DFT results

## HCO* dissociation to CH* + O* over the hexagonal MoSi₂(101̄1) surface with Si termination
rev-vdW-DF2 results
remark: not checked against measurements
energy of reaction with all species adsorbed separately: -1.00 eV

## amorphous Al₂O₃ surface model with OH at 7.2 nm⁻² and a bound Mo(C₆H₆) species produced from Mo(C₆H₆)₂ with loss of C₆H₆, reaction Mo(C6H6)* + H2 → MoH(C6H6·H)*, supercell area of 1.11 nm²
HSE06-D3(BJ)//r2SCAN+rVV10 results
remark: not checked against measurements; one patch of a glass that a learned potential made; the precursor's own reaction is doubtful; the slab has a lower form
energy change of reaction from isolated reactants to adsorbed products: 0.06 eV

## CHCHCHCHC(ads) → CCHCHCHC(ads) + H(ads) on the Ru(0001) surface
r2SCAN+rVV10//rev-vdW-DF2 results
remark: not checked against measurements
energy of reaction with all species adsorbed separately: -0.45 eV

## dissociation of adsorbed SiBrCl into adsorbed SiBr and Cl on Si/Ti-terminated C54 TiSi₂(131) (a < b < c setting)
rev-vdW-DF2 results
remark: not checked against measurements
energy of reaction with all species adsorbed separately: 0.21 eV

## Si(111), with one H on each top Si atom, etch step (*Si)3SiCl + HCl(g) → (*Si)2SiCl2 + *SiH (HCl breaking the Si-Si back bond), 1.15 nm² cell
r2SCAN+rVV10 results
remark: not checked against measurements; other bonds change too
E(product) − E(separated reactants): 0.24 eV

## elementary step CH₃C(CH₂)(CH₃)N* + * → CH₃C(CH₂)CH₃* + N* on Mo₅Si₃(110) with Si termination
rev-vdW-DF2 results
remark: not checked against measurements
energy of reaction with all species adsorbed separately: -0.22 eV

## amorphous Ta₂O₅ surface bearing 4.7 OH groups per nm², reaction O-H* + Ru(EtCp)2 → O-Ru(EtCp)* + EtCpH (Ru(EtCp)2 = bis(ethylcyclopentadienyl)ruthenium) at a full inhibitor layer of butanethiol (bound by BuSH + OH* → C4H9S* + H2O; 3.1 per nm²), less one molecule per cell,, supercell area of 1.27 nm²
HSE06-D3(BJ)//r2SCAN+rVV10 results
remark: not checked against measurements; one patch of a glass that a learned potential made; the slab has a lower form
energy change of reaction from isolated reactants to adsorbed products: -0.15 eV
reaction energy to the fully separated products, referenced to the separated reactants: 0.98 eV

## reaction Mo(EtCp)* → Mo(cyclo[C(CHCH3)CHCHCHCH])* + H* on Mo(110)
optB88-vdW//rev-vdW-DF2 results
remark: this method puts whole depositions too far uphill
energy of reaction with all species adsorbed separately: -0.54 eV